formula  symmetry  system  theory  remark  result
Ca4As2HBr  R-3m  R-3m order with 40% unlike pairs  DFT-LDA  -  computed energy band gap 1.44 eV
NbPd2Al  P63/mmc  in the HfPd2Al lattice  AM05  -  mean density of states in a window of roughly ±0.2 eV centred on E_F 0.789 states/eV per atom
Ag2CoNiAl4  P4mm  in the Ru2CoNiAl4 lattice  r2SCAN meta-GGA  -  net magnetization 0.10 Bohr magnetons per atom
TiPdNi4  F-43m  uniaxial strain ε = +2.4% along [001]  PET-OMat-S (machine-learned potential)  -  strain energy per atom 4.559 meV per atom; σ_uniaxial (tensile > 0) 4.913 GPa
Fe14CoPt  I4/mmm  -  MACE-MPA-0 (machine-learned potential)  without LO-TO splitting  highest-frequency Γ mode without LO–TO splitting 268 cm⁻¹
magnesium metasilicate post-perovskite  -  uniaxial strain ε = -1.2% along [100]  DFT (PBEsol)  doubtful  hole conductivity effective mass (directional harmonic mean) 1.159 m_e
CsGeBiI6  P312  -  r2SCAN meta-GGA  -  electron effective mass 0.65 m_e
Cd2Zn3S2Te3  R3m  -  Stillinger-Weber (force field)  -  bulk modulus K 64 GPa
Cd6S2Se3Te  Pm  uniaxial strain ε = +1.6% along [001]  GLLB-SC  -  computed energy band gap 1.00 eV
CO2  Pa-3  at 4 GPa  r2SCAN+D3(BJ)  -  electron effective mass 0.78 m_e
SrCoZn3  Pm-3m  under 15 GPa pressure  DFT (PBEsol)  -  mean density of states in a window of roughly ±0.2 eV centred on E_F 0.408 states/eV per atom
ReFe  C2/m  in the MnFe lattice  DFT (PBEsol)  -  computed energy band gap 0.00 eV